{"formula": "wurtzite AlSb", "case": "started as wurtzite", "xc": "DFT-PBE", "enthalpy of formation [eV/atom]": -0.17, "lab value": "AlSb (sphalerite, F-43m): formation enthalpy -12.44 kcal/mol (298 K, extrapolated from 800 K with constant ΔCp, solid-electrolyte emf)"}